{"formula": "rhombohedral Pr2Co14Al3", "sg": "R-3m, No. 166", "xc": "DFT (r2SCAN)", "volume [Å³/atom]": 13.5}
{"formula": "monoclinic SbAs3Te6", "sg": "P21/m, No. 11", "xc": "r²SCAN+rVV10", "volume [Å³/atom]": 31.3}